Calculated properties

crystal; case; method; remark; result
clean (110) surface of molybdenum; "band of the C-C stretch of CH3 bonded to C (mixed with the rock of CH3 bonded to C; symmetric N-C stretch of CH bonded to two C and N; the highest in wavenumber of 3 such; one mode per cell) at the reacting site after the step SiH3(NiPr2) → SiH3* + NiPr2*, 1.1 nm² supercell"; DFT (PBEsol); "not checked against measurements; the product may have lower forms"; infrared band strength per cell for out-of-plane polarisation 0.3 km/mol
outward F diffusion at the C49-TiSi2(021) surface with Si termination; axes a < c < b, 1.2 F atoms/nm², from its most stable site up to 2.37 Å deep to that on the surface; BEEF-vdW + harmonic transition-state theory on rescaled rev-vdW-DF2 geometries and vibrations; "not checked against measurements; the real surface would probably be partly covered by its own adatoms; a host atom moved far off its site; metastable, as a structure with a displaced host atom lies lower"; "log₁₀ rate constant (s⁻¹) at 200 °C 9.9; log₁₀ rate constant (s⁻¹) at 300 °C 10.4; log₁₀ rate constant (s⁻¹) at 400 °C 10.8"